Computed values

Task: estimate the HSE06 result for a (100)-oriented surface of Hf2RuSi2 in P4/mbm (t_film = 12.5 Å).
Answer: work function 4.2 eV

Task: estimate the HSE06 result for the (001) surface of Mg6Ga5Al in Immm (12.8 Å film).
Answer: work function 3.8 eV

Task: estimate the r2SCAN+rVV10 result for a (110)-oriented surface of CaLa4Zn5 in P4/mmm (t_film = 10.4 Å).
Answer: work function 3.0 eV

Task: estimate the r²SCAN result for a (110)-oriented surface of Fe5Pt2Pd2Ni in P4mm (t_film = 5.6 Å).
Answer: work function 4.7 eV